Simulation summary

clean AlN(0001)-2×2 with Al adatoms, reaction AsH3(g) → AsH2* + H* (dissociative adsorption; AsH2 goes to the Al rest atom and H to the Al adatom) at an adatom and the nearest rest atom (bare Al and bare Al), 1.00 nm² cell | r2SCAN+rVV10 | TS bond length of the new As-Al bond 2.49 angstrom | TS bond length of the new H-Al bond 2.14 angstrom | TS bond length of the scissile As-H bond 1.70 angstrom | lower bound for the imaginary frequency ν‡ at the saddle point 768 cm⁻¹